Calculated properties

| Compound | Symmetry | Theory | Result |
|---|---|---|---|
| TlTaBr6 | C2/c, No. 15 | r2SCAN with spin–orbit coupling | spin splitting of the valence band 0.00 meV; valence-band spin-splitting coefficient α 0.00 eV Å; conduction-electron spin splitting 0.00 meV; CB spin-splitting coefficient α 0.00 eV Å |
| BaTa6O16 | Amm2 | r2SCAN with spin–orbit coupling | spin splitting of the valence band 1 meV; conduction-electron spin splitting 1 meV; CB spin-splitting coefficient α 0.12 eV Å |
| Li3VSe2S2 | Cmm2, No. 35 | r2SCAN with spin–orbit coupling | spin splitting of the valence band 6 meV; valence-band spin-splitting coefficient α 0.11 eV Å; conduction-electron spin splitting 0.00 meV |
| ordered VIrGe0.5Si0.5 | Pm, No. 6 | r2SCAN with spin–orbit coupling | spin splitting of the valence band 0.00 meV; valence-band spin-splitting coefficient α 0.05 eV Å; conduction-electron spin splitting 0.00 meV |